First-principles data

Calculations on Sn2SiSe3S [Cm] with PBE0 (remark: doubtful: it includes the strain energy of another functional's geometry) yield a mixing energy relative to Sn2SiSe4 and Sn2SiS4 in the Cm structure of -1.271 meV/atom.